1. SrS3 (Aea2, #41), ε_biax = -2.4% in the (001) plane: PBEsol hole effective mass (harmonic mean over directions) 0.661 m₀, strain-induced change in total energy 4.937 meV atom⁻¹, average of the two in-plane principal stresses (tension taken as positive) -1.352 GPa
2. CsRbSn2O3 (R-3m, #166), under +2.4% shear between [1-100] and [0001]: MS2 hole effective mass (harmonic mean over directions) 0.254 m₀
3. K2Ba2SbBi (P4mm, #99): r2SCAN (remark: doubtful) hole effective mass (harmonic mean over directions) 1.043 m₀
4. LiLuRhSb (F-43m), on the lattice of LiScRhSb: LDA hole effective mass (harmonic mean over directions) 0.295 m₀
5. Ba3ZrTi2O9 (Pmm2, #25), under biaxial strain of +3% in the (010) plane, other dimensions fixed: PBEsol (remark: doubtful) hole effective mass (harmonic mean over directions) 1.382 m₀
6. Cd5ZnS2Te4 (Cm): PBEsol hole effective mass (harmonic mean over directions) 0.160 m₀
7. AlO (Imm2, #44), under biaxial strain of -3% in the (010) plane, other dimensions fixed: PBEsol hole effective mass (harmonic mean over directions) 1.147 m₀, strain-induced change in total energy 25.66 meV atom⁻¹, average of the two in-plane principal stresses (tension taken as positive) -9.474 GPa
8. MgZn5O6 (C222, #21), ε_biax = -0.8% in the (010) plane: vdW-DF-cx hole effective mass (harmonic mean over directions) 0.571 m₀
9. LiNb13O33 (C2/m): PBEsol hole effective mass (harmonic mean over directions) 7.983 m₀
10. Lu3AlO6 (R3, #146), 9 GPa: mBJ (remark: doubtful) hole effective mass (harmonic mean over directions) 2.586 m₀
11. WMo3Se8 (P-6m2): LDA hole effective mass (harmonic mean over directions) 1.073 m₀
12. Ge20H46N2O2Zn2 (P-1): rVV10 hole effective mass (harmonic mean over directions) 1.395 m₀, Voigt–Reuss–Hill shear modulus 3.73 GPa, E_VRH 9.87 GPa, VRH Poisson's ratio 0.324
13. PbZn3S2Se2 (Cmm2): PBEsol+D3(BJ) (remark: doubtful: it relaxed to a cell whose proportions differ from the given one's by over 8%) hole effective mass (harmonic mean over directions) 0.729 m₀, Voigt–Reuss–Hill shear modulus 17.04 GPa, E_VRH 46.40 GPa, VRH Poisson's ratio 0.362, polycrystalline P-wave velocity 3.660 km/s
14. CO2 (R-3c, #167), 1 GPa: r2SCAN+D3(BJ) (remark: doubtful) hole effective mass (harmonic mean over directions) 4.037 m₀
15. Na4Y2ScInSe8 (C2/m): PBEsol hole effective mass (harmonic mean over directions) 0.317 m₀
16. Ba2Ag2Bi2Se3S3 (Pm, #6): r2SCAN (remark: doubtful) hole effective mass (harmonic mean over directions) 1.455 m₀
17. C4Cl6 (R-3m), at 4.5 GPa: r2SCAN+D3(BJ) hole effective mass (harmonic mean over directions) 1.164 m₀
18. K2CaPbBr6 (Fm-3m, #225): PBEsol hole effective mass (harmonic mean over directions) 1.002 m₀, median energy of optical transitions 6.468 eV
19. Al2Ga3N3As2 (C2), +1.5% biaxial strain in the (001) plane: PBEsol (remark: doubtful) hole effective mass (harmonic mean over directions) 0.283 m₀
20. Pb3Ge5Se2Te6 (Cm), +1% uniaxial strain along [100], other dimensions held: r2SCAN (remark: doubtful) hole effective mass (harmonic mean over directions) 0.295 m₀
21. GaBr2 (C2/m, #12): LAK hole effective mass (harmonic mean over directions) 1.026 m₀, median energy of optical transitions 7.500 eV
22. MgCd2SSe2 (Cm, #8): PBEsol hole effective mass (harmonic mean over directions) 0.323 m₀, Voigt–Reuss–Hill shear modulus 15.94 GPa, E_VRH 43.47 GPa, VRH Poisson's ratio 0.364, polycrystalline P-wave velocity 4.008 km/s
23. alpha-AgGaO2 (R-3m, #166), ε_biax = +1.5% in the (0001) plane: PBEsol hole effective mass (harmonic mean over directions) 0.779 m₀, strain-induced change in total energy 4.480 meV atom⁻¹, average of the two in-plane principal stresses (tension taken as positive) 4.217 GPa
24. PbF4 (C2/c, #15): r2SCAN+D3(BJ) (remark: doubtful) hole effective mass (harmonic mean over directions) 1.447 m₀